DFT results

## KLiTlSb (potassium lithium thallium antimonide) in No. 160
PET-OMat-S (machine-learned potential) results
shear modulus (Hill average): 7.91 GPa
Young's modulus (Hill average): 19.99 GPa
elastic constant C11: 35.79 GPa
elastic constant C12: 11.05 GPa
elastic constant C13: 7.91 GPa
elastic constant C33: 14.74 GPa

## Ti<sub>3</sub>CuN<sub>2</sub> (titanium copper nitride) in No. 194
hybrid DFT (HSE06) results
volume: 11.4 Å³/atom

## Co<sub>3</sub>PtN (cobalt platinum nitride) in No. 221
MACE-MPA-0 (machine-learned potential) results
remark: without LO-TO splitting
top optical phonon: 414 cm-1

## Ti<sub>2</sub>MoAl<sub>2</sub> intermetallic in No. 38
DFT (r2SCAN) results
energy of formation: -0.28 eV/atom